First-principles data

IrFeZn6 (Pmm2) | HISS (remark: not the ground state) | computed band-gap energy 0.00 eV
trigonal Mg6SeS2Te3 (P31m, No. 157), biaxial ε∥ = +0.5%, (0001) plane | r2SCAN0 | computed band-gap energy 3.48 eV
c-titanium disulfide, -0.8% [001] uniaxial strain | ωB97X | computed band-gap energy 4.23 eV; vs experimental value: unstrained TiS2 (P-3m1): band gap 0.2 eV (approximate, degenerate semiconductor)
tetragonal niobium monoxide (NbO) (I-4m2, No. 119) | PBEsol+DMFT | computed band-gap energy 0.00 eV; vs experimental value: NbO (phase not stated): band gap 0 eV (a metal, no gap)
rhombohedral Al2B3P4As (R3m, No. 160), biaxial ε∥ = -3%, (0001) plane | GGA-PBEsol | computed band-gap energy 0.00 eV
orthorhombic UVC2 (Pnma, No. 62), +2.25% [001] uniaxial strain | rMS-RPBEl | computed band-gap energy 0.00 eV
orthorhombic Pd4ZnAg2 (Immm, No. 71), at the lattice parameters of Pd4Ag2Hg | GGA-PBEsol | computed band-gap energy 0.00 eV
tetragonal TiCoAg (I4mm, No. 107), under 7.5 GPa pressure | LDA (VWN) | computed band-gap energy 0.00 eV
FeSi-type chromium monogermanide, +0.75% [111] uniaxial strain | HSE06 hybrid DFT | computed band-gap energy 0.00 eV
trigonal InGa7Te2Se6 (P3m1, No. 156), under 6 GPa pressure | r2SCAN+D3(BJ) (remark: doubtful: the gap is so narrow that the bands may be crossed or inverted) | computed band-gap energy 0.04 eV
tetragonal Ni5LiP (P4/mmm, No. 123), ε = +4.5% along [110], all other strain components zero | HSE06 hybrid DFT (remark: doubtful: the cell isn't fully relaxed) | computed band-gap energy 0.00 eV
rhombohedral GeBi2Te4 (R-3m, No. 166), -2.4% [11-20] uniaxial strain | HSE06 hybrid DFT | computed band-gap energy 1.00 eV; vs experimental value: unstrained GeBi2Te4 (R-3m): band gap 0.18 eV
tetragonal MnCo2Ga3 (P4/mmm, No. 123) | HISS | computed band-gap energy 0.00 eV
CsPdO6Br (P312), +2.25% biaxial strain in the (11-20) plane | DFT-LDA | computed band-gap energy 1.49 eV
tetragonal BaIrPb (P4/nmm, No. 129) | HSE06 hybrid DFT | computed band-gap energy 0.00 eV
half-Heusler HfPtPb (F-43m, No. 216) | DFT-LDA | computed band-gap energy 0.76 eV